Relaxed structures from a DFT study of these cases:
- an O vacancy with added 2 H near the interface of orthorhombic Hf0.5Zr0.5O2(100) on amorphous SiO2
- an O vacancy near the interface of orthorhombic Hf0.5Zr0.5O2(100) on amorphous SiO2

They can include metastable forms and reference structures, such as a clean host or a free molecule. Learned potentials proposed many of the starting structures, and made any amorphous part.

A periodic cell (H2Hf25O173Si37Zr25, charge +1, net moment 1 μB), relaxed in HSE06:
262
Lattice="11.3069 0 0 0.0483 11.343 0 0 0 25.8547" pbc="T T T"
O 9.698 7.973 0.012
O 11.21 10.251 0.04
O 6.754 1.056 0.172
O 2.888 5.994 0.154
O 4.959 7.647 0.24
O 9.321 1.869 0.281
O 0.353 6.765 0.315
O 7.274 8.835 0.28
O 4.9 4.111 0.415
O 2.461 10.914 0.38
Zr 2.435 1.821 0.949
Zr 9.132 4.106 0.942
Hf 1.103 4.958 0.938
Hf 3.567 9.284 1.06
Zr 11.312 8.584 1.18
Zr 4.66 5.829 1.278
Zr 6.844 10.69 1.28
Hf 10.48 0.589 1.43
Hf 5.929 2.764 1.363
Hf 8.246 7.379 1.402
O 4.257 1.594 1.796
O 10.927 3.691 1.842
O 8.802 10.726 1.757
O 6.603 6.178 1.863
O 1.873 8.44 1.893
O 7.708 3.31 2.431
O 2.038 3.396 2.446
O 5.36 10.084 2.438
O 0.949 1.077 2.463
O 9.936 7.915 2.549
O 8.907 5.593 2.581
O 6.49 1.021 2.746
O 3.247 5.584 2.662
O 4.179 7.926 2.674
O 11.053 10.217 2.674
O 0.74 6.123 2.929
O 5.315 4.016 3.013
O 7.515 8.639 3.001
O 3.039 10.726 3.041
O 9.811 1.606 3.108
Zr 4.615 0.494 3.619
Zr 0.279 2.828 3.606
Zr 7.069 5.092 3.629
Zr 2.445 7.321 3.609
Zr 9.285 9.688 3.703
Hf 7.968 1.796 4.014
Hf 3.443 4.062 4.005
Hf 10.343 6.277 3.988
Hf 5.672 8.581 3.978
Hf 1.272 10.866 3.976
O 3.53 1.973 4.479
O 10.376 4.223 4.521
O 5.872 6.53 4.482
O 1.275 8.786 4.505
O 8.096 11.078 4.521
O 0.539 1.268 5.04
O 9.595 8.067 5.029
O 7.318 3.544 5.059
O 2.776 5.804 5.113
O 5.091 10.335 5.064
O 1.704 3.536 5.23
O 8.509 5.782 5.192
O 10.723 10.368 5.24
O 6.213 1.286 5.347
O 3.975 8.069 5.271
O 9.194 2.01 5.748
O 4.693 4.246 5.713
O 0.201 6.52 5.709
O 2.489 11.077 5.729
O 6.987 8.807 5.752
Zr 2.331 1.789 6.28
Zr 9.142 4.045 6.281
Zr 4.587 6.327 6.272
Zr 0.084 8.631 6.256
Zr 6.885 10.893 6.296
Hf 8.166 7.344 6.49
Hf 10.403 0.614 6.603
Hf 5.87 2.874 6.647
Hf 1.385 5.126 6.633
Hf 3.667 9.669 6.613
O 6.437 6.173 7.078
O 1.94 8.55 7.117
O 8.712 10.837 7.135
O 4.157 1.726 7.208
O 10.97 3.985 7.169
O 0.85 1.159 7.624
O 9.869 7.971 7.618
O 7.636 3.436 7.719
O 3.157 5.659 7.687
O 5.449 10.213 7.724
O 8.789 5.685 7.822
O 11.109 10.236 7.764
O 2.011 3.399 7.939
O 4.268 7.981 7.87
O 6.548 1.161 7.996
O 0.769 6.278 8.321
O 9.782 1.796 8.405
O 5.255 3.949 8.423
O 7.483 8.335 8.386
O 3.095 10.815 8.388
Zr 0.195 2.896 8.939
Zr 6.92 5.221 8.886
Zr 2.482 7.432 8.856
Zr 9.248 9.78 8.877
Zr 4.768 0.651 8.969
H 7.838 7.791 9.101
Hf 1.23 10.839 9.137
Hf 10.233 6.426 9.154
Hf 7.955 1.997 9.32
Hf 3.433 4.052 9.342
Hf 5.565 8.762 9.346
O 1.217 8.79 9.642
O 5.703 6.634 9.674
H 8.339 0.068 9.825
O 10.322 4.381 9.815
O 3.581 1.98 10.011
O 0.601 1.227 10.144
O 2.748 5.836 10.249
O 9.594 8.145 10.225
O 7.314 3.721 10.407
O 8.398 6.005 10.366
O 10.714 10.395 10.365
O 5.07 10.503 10.364
O 3.881 8.215 10.532
O 6.301 1.401 10.642
O 1.627 3.552 10.618
O 7.068 9.026 10.835
O 0.032 6.574 10.991
O 9.193 2.233 11.101
O 4.693 4.325 11.052
O 2.248 10.884 11.131
Zr 4.469 6.412 11.438
Zr 0.125 8.68 11.429
Zr 2.203 1.58 11.519
Zr 9.058 4.31 11.47
Hf 10.141 0.493 11.646
Hf 1.253 5.29 11.848
Hf 8.255 7.602 11.824
Zr 6.653 10.94 11.771
Hf 5.928 3.06 12.119
O 6.399 6.47 12.133
O 1.814 8.287 12.281
Hf 3.332 9.551 12.333
O 8.485 11.145 12.319
O 10.878 4.019 12.502
O 0.342 1.537 12.652
O 3.017 5.87 12.822
O 9.896 8.232 12.873
O 3.471 1.028 12.98
O 8.789 5.858 12.959
O 10.959 10.386 12.956
O 4.614 7.809 13.146
O 6.075 1.288 13.165
O 7.445 3.881 13.216
O 5.149 10.427 13.178
O 1.921 3.354 13.271
Si 0.315 2.94 13.435
O 7.261 8.432 13.441
Si 6.112 7.344 13.536
O 4.555 3.455 13.572
Si 4.77 0.559 13.838
O 0.817 5.884 13.762
Si 10.336 9.322 14.021
Si 7.822 5.23 14.13
O 2.681 9.915 14.178
Si 2.287 6.177 14.317
Si 3.192 3.57 14.39
O 6.526 6.148 14.586
O 0.3 8.754 14.814
O 11.05 2.738 14.875
O 9.189 9.63 15.117
O 2.931 4.955 15.165
O 2.535 7.498 15.183
Si 1.862 8.976 15.19
O 4.739 0.723 15.452
O 2.864 2.416 15.477
O 8.691 5.039 15.467
O 0.344 0.334 15.982
Si 11.056 1.812 16.201
Si 4.079 1.889 16.402
O 9.509 7.39 16.443
O 9.499 1.638 16.58
O 5.042 3.197 16.56
Si 9.201 8.976 16.623
Si 9.399 5.805 16.726
O 1.769 9.595 16.698
O 10.792 5.046 17.052
Si 0.531 10.536 17.151
O 0.541 2.671 17.312
O 7.479 3.092 17.341
O 7.777 9.171 17.418
O 10.437 9.72 17.376
Si 6.026 3.608 17.778
O 3.638 1.448 17.897
Si 8.698 2.199 17.862
Si 11.079 3.847 18.12
O 8.609 5.596 18.099
O 6.081 5.182 18.172
O 0.78 0.024 18.507
O 8.122 0.948 18.682
O 9.732 3.13 18.7
Si 7.075 8.935 18.893
Si 7.329 5.835 19.017
O 5.545 2.764 19.064
O 5.463 9.068 19.184
O 0.669 4.353 19.332
O 7.321 7.406 19.3
Si 4.236 1.87 19.364
O 1.298 6.907 19.69
O 7.787 9.979 19.897
Si 8.458 0.071 19.99
O 0.587 9.379 20.039
Si 0.318 10.951 19.985
O 4.691 0.545 20.137
O 10.072 11.223 20.144
O 3.291 2.674 20.416
O 7.465 5.082 20.431
Si 1.173 5.447 20.374
O 3.098 8.726 20.433
Si 1.561 8.241 20.57
Si 4.702 8.803 20.615
O 2.635 5.105 20.933
O 1.006 0.426 21.146
O 5.082 4.371 21.241
O 7.981 0.903 21.262
Si 3.57 3.919 21.449
O 5.215 7.461 21.365
Si 4.694 0.173 21.717
Si 6.591 4.63 21.709
O 0.191 5.534 21.662
O 5.082 9.951 21.697
O 1.054 7.959 22.088
O 7.233 3.27 22.273
O 3.274 0.419 22.387
Si 7.241 1.675 22.43
O 5.749 1.073 22.542
Si 1.702 0.64 22.569
O 6.518 5.782 22.847
Si 0.458 6.635 22.825
Si 5.486 7.032 22.902
O 3.36 3.673 23.042
O 1.396 2.112 23.169
O 4.112 6.69 23.667
O 10.411 6.762 23.689
O 1.246 10.905 23.681
O 8.089 1.398 23.787
O 6.191 8.225 23.767
O 1.627 6.236 23.85
Si 2.509 2.836 24.137
Si 2.842 6.943 24.666
O 3.316 1.728 24.977
O 2.677 8.466 25.183
Si 7.943 1.894 25.286
Si 10.204 6.432 25.273
Si 5.899 8.672 25.27
Si 1.157 11.086 25.264
O 1.876 3.562 25.499
O 10.696 4.785 25.531
O 7.456 3.393 25.658
O 5.23 10.095 25.665
O 0.607 1.206 25.796
O 8.661 5.883 25.83

A periodic cell (H2Hf25O173Si37Zr25), relaxed in HSE06:
262
Lattice="11.3069 0 0 0.0483 11.343 0 0 0 25.8547" pbc="T T T"
O 9.699 7.985 0.001
O 11.205 10.26 0.041
O 2.889 6.007 0.136
O 6.755 1.067 0.153
O 4.965 7.655 0.219
O 7.279 8.855 0.243
O 9.323 1.887 0.261
O 0.358 6.787 0.297
O 4.913 4.143 0.387
O 2.457 10.929 0.359
Zr 2.421 1.838 0.945
Zr 9.124 4.126 0.935
Hf 1.103 4.98 0.943
Hf 3.568 9.304 1.044
Zr 11.304 8.595 1.187
Hf 5.923 2.787 1.342
Zr 4.655 5.848 1.278
Zr 6.845 10.698 1.267
Hf 10.468 0.608 1.426
Hf 8.236 7.401 1.386
O 8.8 10.755 1.738
O 4.253 1.622 1.767
O 10.917 3.717 1.831
O 6.597 6.211 1.853
O 1.869 8.463 1.869
O 7.696 3.332 2.412
O 2.022 3.415 2.423
O 5.328 10.099 2.39
O 0.938 1.099 2.45
O 9.915 7.934 2.544
O 3.211 5.594 2.637
O 8.893 5.616 2.57
O 4.165 7.924 2.638
O 6.487 1.03 2.724
O 11.038 10.236 2.674
O 0.714 6.157 2.914
O 7.497 8.7 2.939
O 5.3 4.053 2.981
O 3.023 10.752 3.011
O 9.803 1.637 3.09
Zr 4.602 0.52 3.597
Zr 0.266 2.857 3.603
Zr 7.063 5.124 3.632
Zr 2.435 7.334 3.595
Zr 9.278 9.7 3.708
Hf 5.66 8.601 3.941
Hf 7.959 1.821 4.003
Hf 3.434 4.087 3.998
Hf 10.313 6.306 3.997
Hf 1.264 10.895 3.967
O 3.509 2.001 4.431
O 10.357 4.251 4.507
O 5.85 6.547 4.455
O 1.269 8.806 4.479
O 8.12 11.112 4.514
O 0.522 1.296 5.024
O 7.311 3.569 5.039
O 9.584 8.1 5.033
O 5.081 10.356 5.009
O 2.764 5.829 5.104
O 1.691 3.563 5.208
O 8.487 5.829 5.198
O 3.963 8.087 5.232
O 6.216 1.302 5.304
O 10.73 10.387 5.251
O 6.981 8.835 5.638
O 9.187 2.035 5.74
O 4.696 4.276 5.685
O 0.193 6.542 5.693
O 2.482 11.101 5.692
Zr 0.105 8.637 6.235
Zr 2.323 1.814 6.263
Zr 9.126 4.094 6.279
Zr 4.58 6.358 6.263
Zr 6.872 10.901 6.26
Hf 10.383 0.644 6.602
Hf 5.87 2.895 6.627
Hf 1.375 5.15 6.645
Hf 8.118 7.426 6.559
Hf 3.66 9.687 6.582
O 4.166 1.737 7.101
O 6.431 6.24 7.084
O 1.943 8.552 7.094
O 10.944 4.007 7.168
O 8.698 10.843 7.163
O 0.846 1.155 7.604
O 9.902 7.978 7.61
O 5.422 10.253 7.629
O 7.646 3.453 7.701
O 3.162 5.681 7.684
O 8.774 5.714 7.828
O 4.29 8.001 7.834
O 11.075 10.222 7.791
O 6.548 1.178 7.936
O 1.984 3.433 7.895
O 0.771 6.301 8.316
O 7.532 8.587 8.271
O 3.076 10.798 8.329
O 9.78 1.75 8.407
O 5.26 3.965 8.385
Zr 9.277 9.67 8.794
Zr 4.756 0.647 8.905
Zr 6.933 5.252 8.908
Zr 2.517 7.479 8.867
Zr 0.205 2.893 8.952
Hf 1.249 10.879 9.143
Hf 10.234 6.398 9.167
Hf 7.928 2.002 9.294
Hf 3.429 4.071 9.315
Hf 5.709 8.746 9.267
O 1.205 8.82 9.624
O 3.437 1.931 9.726
O 5.74 6.676 9.657
H 8.216 11.31 9.707
O 10.349 4.372 9.823
O 0.602 1.248 10.15
O 2.732 5.881 10.239
O 9.632 8.144 10.186
O 5.171 10.507 10.246
O 10.625 10.429 10.309
O 7.325 3.722 10.37
O 8.436 5.971 10.394
O 3.904 8.252 10.505
O 6.265 1.436 10.581
O 1.67 3.572 10.603
O 7.106 9.047 10.855
O 4.708 4.428 10.971
O 0.055 6.594 10.992
O 9.204 2.202 11.055
O 2.267 10.878 11.07
Zr 4.443 6.489 11.43
Zr 0.14 8.696 11.409
Zr 2.348 1.576 11.521
Zr 9.032 4.275 11.499
Hf 10.201 0.52 11.652
Zr 6.678 10.978 11.712
H 4.037 2.362 11.826
Hf 1.26 5.283 11.822
Hf 8.245 7.59 11.79
Hf 5.789 3.068 12.077
O 6.39 6.475 12.109
O 1.814 8.352 12.294
O 8.503 11.21 12.284
Hf 3.318 9.643 12.445
O 10.911 3.97 12.473
O 0.435 1.504 12.643
O 2.998 5.884 12.835
O 9.899 8.229 12.838
O 10.967 10.375 12.947
O 8.794 5.837 12.962
O 3.362 0.603 13.077
O 5.987 1.276 13.118
O 7.46 3.846 13.186
O 4.617 7.797 13.18
O 5.269 10.336 13.181
O 1.994 3.316 13.265
Si 0.384 2.914 13.405
Si 6.121 7.313 13.534
O 7.307 8.36 13.464
O 4.634 3.559 13.692
O 0.788 5.844 13.747
Si 4.791 0.444 13.846
Si 10.323 9.305 13.998
Si 7.811 5.184 14.107
Si 2.246 6.138 14.328
O 2.707 9.812 14.319
Si 3.228 3.571 14.418
O 6.513 6.095 14.568
O 11.103 2.718 14.844
O 0.263 8.74 14.833
O 9.169 9.625 15.087
O 2.865 4.923 15.201
O 2.449 7.416 15.27
Si 1.814 8.903 15.276
O 4.792 0.657 15.463
O 2.916 2.367 15.461
O 8.676 5.01 15.462
O 0.351 0.314 15.983
Si 11.095 1.81 16.175
Si 4.121 1.833 16.39
O 9.475 7.38 16.431
O 9.533 1.659 16.553
O 5.08 3.141 16.571
Si 9.154 8.967 16.588
Si 9.385 5.79 16.703
O 1.682 9.533 16.782
O 10.79 5.049 17.032
Si 0.464 10.526 17.168
O 0.576 2.682 17.283
O 7.508 3.057 17.378
O 7.724 9.159 17.376
O 10.357 9.732 17.376
Si 6.048 3.564 17.789
O 3.66 1.41 17.891
Si 8.75 2.18 17.859
Si 11.106 3.851 18.091
O 8.615 5.578 18.092
O 6.086 5.141 18.172
O 0.663 0.058 18.511
O 8.223 0.901 18.668
O 9.778 3.117 18.696
Si 7.053 8.921 18.861
Si 7.33 5.816 19.001
O 5.564 2.724 19.079
O 5.449 9.069 19.178
O 0.692 4.366 19.304
O 7.296 7.39 19.261
Si 4.24 1.847 19.36
O 1.317 6.913 19.679
O 7.785 9.951 19.866
Si 8.462 0.036 20.002
O 0.618 9.388 20
Si 0.297 10.95 20.006
O 4.672 0.524 20.15
O 10.056 11.159 20.285
O 3.295 2.669 20.403
O 7.474 5.085 20.427
Si 1.184 5.452 20.358
O 3.107 8.728 20.452
Si 1.569 8.247 20.561
Si 4.711 8.803 20.619
O 2.642 5.103 20.92
O 1.026 0.434 21.133
O 7.912 0.889 21.23
O 5.086 4.37 21.224
Si 3.574 3.915 21.436
O 5.231 7.455 21.352
O 0.197 5.543 21.643
Si 4.686 0.164 21.732
Si 6.593 4.627 21.698
O 5.098 9.946 21.705
O 1.032 7.975 22.069
O 7.23 3.265 22.257
O 3.267 0.394 22.404
Si 7.223 1.671 22.423
Si 1.698 0.644 22.57
O 5.728 1.082 22.556
O 6.52 5.775 22.839
Si 0.455 6.644 22.81
Si 5.492 7.028 22.893
O 3.362 3.675 23.028
O 1.399 2.123 23.154
O 4.113 6.69 23.647
O 10.409 6.768 23.675
O 6.197 8.224 23.747
O 1.216 10.917 23.674
O 8.089 1.399 23.768
O 1.633 6.252 23.825
Si 2.505 2.849 24.131
Si 2.846 6.955 24.651
O 3.311 1.743 24.968
O 2.69 8.48 25.154
Si 5.899 8.684 25.248
Si 7.943 1.905 25.271
Si 10.205 6.446 25.265
Si 1.144 11.098 25.26
O 1.87 3.58 25.487
O 10.695 4.804 25.524
O 7.457 3.405 25.633
O 5.227 10.107 25.63
O 0.597 1.22 25.783
O 8.658 5.899 25.814

A periodic cell (H2Hf25O173Si37Zr25, charge -1, net moment 1 μB), relaxed in HSE06:
262
Lattice="11.3069 0 0 0.0483 11.343 0 0 0 25.8547" pbc="T T T"
O 9.7 7.976 0.003
O 11.208 10.245 0.034
O 2.893 5.998 0.134
O 6.754 1.058 0.152
O 4.965 7.644 0.224
O 7.28 8.848 0.243
O 9.324 1.879 0.257
O 0.366 6.784 0.293
O 4.913 4.14 0.383
O 2.457 10.924 0.36
Zr 9.126 4.121 0.944
Zr 2.414 1.83 0.954
Hf 1.109 4.981 0.967
Hf 3.568 9.307 1.072
Zr 11.303 8.587 1.195
Hf 5.916 2.783 1.347
Zr 4.653 5.839 1.292
Zr 6.844 10.692 1.278
Hf 10.466 0.6 1.429
Hf 8.235 7.391 1.39
O 8.798 10.749 1.73
O 4.247 1.614 1.762
O 10.919 3.704 1.828
O 6.601 6.197 1.847
O 1.868 8.455 1.87
O 0.937 1.086 2.445
O 7.692 3.322 2.409
O 2.018 3.401 2.423
O 5.325 10.086 2.393
O 9.912 7.926 2.546
O 3.19 5.585 2.63
O 8.898 5.606 2.562
O 4.16 7.914 2.645
O 6.474 1.024 2.723
O 11.034 10.228 2.667
O 0.708 6.149 2.907
O 7.493 8.69 2.933
O 5.292 4.054 2.97
O 3.02 10.735 3
O 9.798 1.626 3.084
Zr 4.599 0.506 3.609
Zr 0.26 2.841 3.613
Zr 7.069 5.113 3.635
Zr 2.429 7.337 3.617
Zr 9.276 9.692 3.716
Hf 7.954 1.806 4.013
Hf 3.427 4.079 3.998
Hf 10.317 6.3 4.01
Hf 5.663 8.593 3.955
Hf 1.259 10.877 3.974
O 3.506 1.992 4.421
O 5.847 6.536 4.441
O 10.359 4.238 4.499
O 1.261 8.801 4.485
O 8.101 11.097 4.496
O 0.521 1.282 5.019
O 7.301 3.557 5.033
O 9.583 8.094 5.033
O 5.069 10.344 5.009
O 2.762 5.82 5.099
O 1.688 3.554 5.203
O 8.493 5.804 5.18
O 3.959 8.074 5.229
O 10.717 10.384 5.234
O 6.213 1.291 5.311
O 6.979 8.823 5.64
O 9.181 2.018 5.73
O 4.68 4.256 5.679
O 0.19 6.533 5.692
O 2.481 11.097 5.684
Zr 2.315 1.809 6.267
Zr 9.125 4.07 6.283
Zr 4.579 6.342 6.264
Zr 0.059 8.657 6.288
Zr 6.875 10.89 6.283
Hf 10.373 0.614 6.628
Hf 5.86 2.884 6.634
Hf 1.37 5.149 6.645
Hf 8.131 7.397 6.556
Hf 3.642 9.675 6.584
O 6.427 6.159 7.043
O 4.157 1.722 7.1
O 1.935 8.538 7.088
O 8.689 10.84 7.137
O 10.953 3.999 7.152
O 0.843 1.167 7.601
O 9.885 7.958 7.617
O 5.406 10.235 7.631
O 7.634 3.442 7.692
O 3.166 5.672 7.68
O 8.79 5.676 7.809
O 4.292 7.991 7.825
O 11.074 10.239 7.773
O 1.988 3.433 7.896
O 6.527 1.179 7.953
O 0.778 6.293 8.312
O 7.468 8.363 8.258
O 3.062 10.788 8.328
O 9.772 1.787 8.394
O 5.253 3.954 8.39
Zr 4.741 0.624 8.912
Zr 0.201 2.896 8.946
Zr 6.934 5.263 8.889
Zr 2.521 7.474 8.861
Zr 9.033 9.698 8.924
Hf 10.231 6.425 9.147
Hf 1.204 10.864 9.128
Hf 5.72 8.751 9.248
Hf 7.927 2.013 9.3
Hf 3.431 4.069 9.313
O 5.714 6.662 9.647
O 1.229 8.809 9.626
O 3.444 1.931 9.725
H 8.248 0.076 9.805
O 10.353 4.379 9.816
O 0.594 1.25 10.137
O 2.738 5.88 10.239
O 9.661 8.116 10.22
O 5.172 10.501 10.277
O 7.319 3.733 10.365
O 8.432 5.976 10.372
O 10.675 10.403 10.351
O 3.915 8.256 10.505
O 6.269 1.445 10.604
O 1.673 3.571 10.606
O 7.255 9.123 10.755
O 4.707 4.432 10.981
O 0.078 6.587 10.981
O 9.206 2.228 11.057
O 2.282 10.889 11.067
Zr 4.447 6.494 11.421
Zr 0.143 8.695 11.398
Zr 2.346 1.573 11.51
Zr 9.042 4.285 11.473
Hf 10.191 0.515 11.634
Zr 6.693 11.001 11.719
H 4.036 2.368 11.826
Hf 1.269 5.284 11.818
Hf 8.28 7.604 11.764
Hf 5.789 3.075 12.074
O 6.406 6.53 12.08
O 1.824 8.364 12.304
O 8.502 11.244 12.33
Hf 3.321 9.652 12.421
O 10.91 3.985 12.477
O 0.429 1.513 12.627
O 3.007 5.891 12.837
O 8.806 5.858 12.948
O 9.915 8.234 12.853
O 10.966 10.401 12.967
O 3.353 0.63 13.089
O 5.988 1.295 13.136
O 7.442 3.882 13.186
O 4.62 7.82 13.169
O 5.266 10.357 13.177
O 1.987 3.326 13.271
Si 0.379 2.916 13.393
O 7.301 8.442 13.398
Si 6.136 7.372 13.499
O 4.63 3.565 13.701
O 0.791 5.863 13.745
Si 4.784 0.46 13.843
Si 10.333 9.322 13.999
Si 7.814 5.219 14.086
Si 2.25 6.153 14.322
O 2.724 9.828 14.316
Si 3.22 3.584 14.415
O 6.542 6.169 14.546
O 11.101 2.717 14.837
O 0.269 8.764 14.851
O 9.173 9.626 15.095
O 2.861 4.936 15.203
O 2.456 7.428 15.268
Si 1.829 8.92 15.266
O 4.785 0.668 15.467
O 2.908 2.386 15.471
O 8.667 5.032 15.454
O 0.355 0.319 15.986
Si 11.095 1.814 16.167
Si 4.117 1.845 16.386
O 9.485 7.387 16.447
O 9.534 1.662 16.554
O 5.08 3.15 16.577
Si 9.168 8.974 16.591
Si 9.382 5.795 16.697
O 1.701 9.544 16.781
O 10.784 5.047 17.027
Si 0.477 10.529 17.165
O 0.573 2.684 17.28
O 7.51 3.064 17.382
O 7.735 9.165 17.385
O 10.369 9.738 17.384
Si 6.049 3.569 17.791
O 3.659 1.423 17.892
Si 8.752 2.184 17.858
Si 11.105 3.853 18.087
O 8.614 5.579 18.089
O 6.085 5.146 18.177
O 0.677 0.06 18.512
O 8.221 0.906 18.669
O 9.78 3.118 18.699
Si 7.06 8.924 18.864
Si 7.333 5.819 19.001
O 5.568 2.729 19.083
O 5.454 9.067 19.18
O 0.69 4.373 19.3
O 7.305 7.393 19.267
Si 4.241 1.852 19.359
O 1.323 6.916 19.68
O 7.784 9.957 19.873
Si 8.465 0.041 20.002
O 0.624 9.391 20.004
Si 0.304 10.954 20.004
O 4.672 0.525 20.143
O 10.06 11.161 20.274
O 3.3 2.67 20.408
O 7.474 5.087 20.428
Si 1.186 5.453 20.358
O 3.112 8.727 20.456
Si 1.572 8.248 20.565
Si 4.716 8.803 20.622
O 2.645 5.101 20.916
O 1.023 0.438 21.136
O 7.922 0.896 21.232
O 5.087 4.372 21.232
Si 3.575 3.914 21.444
O 5.236 7.458 21.356
O 0.201 5.544 21.642
Si 4.686 0.168 21.726
Si 6.595 4.631 21.701
O 5.104 9.951 21.701
O 1.028 7.976 22.068
O 7.236 3.268 22.256
O 3.266 0.393 22.395
Si 7.227 1.674 22.425
O 5.728 1.089 22.544
Si 1.698 0.646 22.574
O 6.526 5.78 22.839
Si 0.459 6.643 22.816
Si 5.493 7.03 22.901
O 3.359 3.675 23.033
O 1.399 2.127 23.152
O 4.115 6.685 23.645
O 10.412 6.76 23.677
O 1.22 10.915 23.672
O 8.085 1.397 23.77
O 1.643 6.253 23.82
O 6.192 8.229 23.752
Si 2.502 2.848 24.142
Si 2.852 6.954 24.66
O 3.305 1.733 24.964
O 2.696 8.479 25.155
Si 7.941 1.899 25.278
Si 10.21 6.438 25.272
Si 5.894 8.679 25.259
Si 1.145 11.089 25.263
O 1.869 3.576 25.494
O 10.701 4.801 25.532
O 7.456 3.4 25.632
O 5.224 10.102 25.639
O 0.594 1.211 25.778
O 8.659 5.891 25.809
